Q: What does r2SCAN+rVV10 give for robinsonite (Pb4Sb6S13)?
A: The hole DOS mass m_dh is 2.1 m0, the N_v at 300 K is 7.4e+19 cm⁻³ and the valence-band separation E_v1 − E_v2 is 0.03 eV.

Task: estimate the r2SCAN+U+rVV10 result for Cd2FeI6 (C2/m).
Answer: hole DOS mass m_dh 6.9 m0, N_v at 300 K 4.5e+20 cm⁻³ and energy offset ΔE to the next same-spin valence band 0.00 eV

Task: estimate the r2SCAN+rVV10 result for Sr5CaBr12 (C2/m).
Answer: hole DOS mass m_dh 1.3 m0, N_v at 300 K 3.9e+19 cm⁻³ and valence-band separation E_v1 − E_v2 0.37 eV

Task: estimate the r2SCAN+rVV10 result for YI2F (Immm).
Answer: hole DOS mass m_dh 2.5 m0, N_v at 300 K 9.7e+19 cm⁻³ and valence-band separation E_v1 − E_v2 0.27 eV